DFT results

We ran HSE06 on a neutral sulfur interstitial in GeBi₄S₇ (Cm, No. 8) (pure-element reservoirs, 36-atom supercell) (remark: doubtful: it includes the strain energy of another functional's geometry) and found that its defect formation energy is 1.04 eV.
When a neutral Cl vacancy in Rb2AgBr3Cl (Amm2) (28-atom cell, from the pure elements) is calculated with MS-PBEl (remark: doubtful: it includes the strain energy of another functional's geometry), the defect formation energy is 0.86 eV.
When a neutral vacant cesium site in CsKIn₂I₄ (P2/m, No. 10) (pure-element reservoirs, 32-atom supercell) is calculated with r2SCAN+rVV10 (remark: doubtful: it includes the strain energy of another functional's geometry), the defect formation energy is 3.52 eV.
When a neutral vacant aluminum site (site 1 of 5) in In₂Al₅P₂As₅ (Cm, No. 8) (pure-element reservoirs, 42-atom supercell) is calculated with PBEsol, the defect formation energy is 3.95 eV.
When a neutral Rh vacancy in Ir2RhAl3 (P4/mmm) (24-atom cell, from the pure elements) is calculated with MACE-MPA-0 (machine-learned potential), the defect formation energy is 2.15 eV.
When a neutral N vacancy (site 2 of 3) in Hf2MoN3 (P-6m2) (48-atom cell, from the pure elements) is calculated with HSE06 (remark: doubtful: it includes the strain energy of another functional's geometry), the defect formation energy is 0.61 eV.
When neutral hydrogen in an interstitial position in Rb₂CdZn₂O₄ (C2/m, No. 12) (pure-element reservoirs, 36-atom supercell) is calculated with PBEsol, the defect formation energy is 0.52 eV.
When a neutral gallium interstitial in In₅GaAs₃Sb₃ (Cm, No. 8) (pure-element reservoirs, 36-atom supercell) is calculated with BEEF-vdW (remark: doubtful: it includes the strain energy of another functional's geometry), the defect formation energy is 1.20 eV.
We ran r²SCAN on a neutral vacant phosphorus site (next to 2 Al, 1 Ga and 1 P) in ordered Ga₀.₅Al₀.₅P (P2/m, No. 10) (pure-element reservoirs, 48-atom supercell) and found that its defect formation energy is 2.91 eV.
When a neutral zinc-on-tellurium antisite defect (site 1 of 2) in Zn₄S₂SeTe (P3m1, No. 156) (pure-element reservoirs, 48-atom supercell) is calculated with LDA (remark: doubtful: it includes the strain energy of another functional's geometry), the defect formation energy is 2.85 eV.
We ran r²SCAN on neutral hydrogen in an interstitial position in zircon-type ScAsO₄ (pure-element reservoirs, 36-atom supercell) and found that its defect formation energy is 1.37 eV.
When a neutral vacant tin site in Ni₉Sn₂Sb (I4/mmm, No. 139) (pure-element reservoirs, 48-atom supercell) is calculated with PET-OMat-S (machine-learned potential), the defect formation energy is 2.81 eV.
When a neutral platinum interstitial in Y₂Pt₆P (C2/m, No. 12) (pure-element reservoirs, 36-atom supercell) is calculated with SG4 (remark: doubtful: it includes the strain energy of another functional's geometry), the defect formation energy is 2.12 eV.
We ran LDA on a neutral iridium-on-zinc antisite defect in Sr₂IrZn (R3m, No. 160) (pure-element reservoirs, 28-atom supercell) (remark: doubtful: it includes the strain energy of another functional's geometry) and found that its defect formation energy is 0.59 eV.
We ran MACE-MPA-0 (machine-learned potential) on a neutral oxygen interstitial in Li₃BaNb₄O₁₂ (Im3̄, No. 204) (pure-element reservoirs, 40-atom supercell) and found that its defect formation energy is -0.05 eV.
When a neutral vacant aluminum site (site 3 of 3) in WAl₃ (Pmm2, No. 25) (supercell size: 32 atoms, chemical potential limit: Al-rich) is calculated with rev-vdW-DF2 (remark: doubtful: it includes the strain energy of another functional's geometry), the defect formation energy is 1.80 eV.